First-principles data

transition state 1 in the aqueous-phase Ga–P scission of the GaP model cluster Ga(OH)₂(H₂O)-PH₂ by H₃PO₄, 3 further explicit waters, etchant at 1 mol/L, a path on which the metal first binds the new group; at this point: Ga-O forms by ωB97M-V/SMD//B3LYP-D4 → Wiberg bond order (WBO) of the gallium–phosphorus bond to the leaving group 0.99, q_IAO(central Ga) 1.09 e, IAO-derived partial atomic charge on the P being displaced -0.18 e, Wiberg bond index of the forming Ga–O bond 0.08